Computed values

Q: What does transition-state theory on optB88-vdW//r²SCAN+rVV10 (no better than guessing on published processes) give for the initial uptake of bis(ethylcyclopentadienyl)ruthenium after the inhibitor 3-hexyne (100 Pa; a full layer wherever it stays) on clean Ru(0001) compared with amorphous TiO₂ with an OH density of 4.1 nm⁻² (precursor supplied at 10 Pa) (remark: r2SCAN+rVV10 missed its lab check on sticking probabilities; first steps on ideal surfaces, not a film's selectivity; one patch of a glass that a learned potential made; the limits are for a further step that takes 1 s or no time; this approach missed its lab check on selectivity; uptake on Ru(0001) is rough; uptake on TiO2 is rough)?
A: The lower limit of log10 of the uptake rate on Ru(0001) over that on TiO2 (150 °C) is -17.2 and the upper limit of log10 of the uptake rate on Ru(0001) over that on TiO2 (150 °C) is -5.8.